Calculated properties

Q: What does r²SCAN+rVV10 give for Sr5Al2Sb6 (Pnma)?
A: The Bader volume averaged over Sr sites is 21.2 Å³, the Bader volume averaged over Al sites is 10.9 Å³ and the Bader volume averaged over Sb sites is 49.0 Å³.

Task: estimate the r²SCAN+rVV10 result for K2NaH2IO6·4H2O (#2).
Answer: C44 14.0 GPa, C55 7.7 GPa, C66 19.2 GPa, C14 -1.7 GPa, C15 0.8 GPa and C16 -4.3 GPa

Q: What does r2SCAN give for Sr2InGa3 (#69)?
A: The electric field gradient Vzz at In is 4.99 ×10²¹ V/m², the quadrupole asymmetry parameter for indium is 0.01, the absolute value of eQV_zz/h at the indium nucleus is 93.2 MHz and the highest In NQR frequency is 15.5 MHz.

Task: estimate the r2SCAN result for Mg2ZnGa3 (#8).
Answer: reflectance at 450 nm 74 %, reflectance at 550 nm 70 %, reflectance at 633 nm 68 % and reflectance at 650 nm 68 %

Task: estimate the r2SCAN result for NiPd5Pt2 (#139).
Answer: site-resolved magnetic moment (Ni) 1.25 μ_B and site-resolved magnetic moment (Pt) 0.26 μ_B

Q: What does r2SCAN give for Mg3Zn2 (Immm)?
A: The electric field gradient Vzz at Zn is 2.32 ×10²¹ V/m², the quadrupole asymmetry parameter for zinc is 0.27, the absolute value of eQV_zz/h at the zinc nucleus is 6.84 MHz and the highest Zn NQR frequency is 2.02 MHz.

Task: estimate the r2SCAN result for AgPu4O12 (#12).
Answer: total spin magnetic moment with spin-orbit coupling 6.60 μB per formula unit

Task: estimate the r²SCAN+U result for SrLa3Mn4O12 (#229).
Answer: Sr 4d projected DOS at the Fermi level (states/eV per Sr atom) 0.002, La 5d projected DOS at the Fermi level (states/eV per La atom) 0.002, La 4f projected DOS at the Fermi level (states/eV per La atom) 0.001, Mn 3d projected DOS at the Fermi level (states/eV per Mn atom) 0.21 and O 2p projected DOS at the Fermi level (states/eV per O atom) 0.049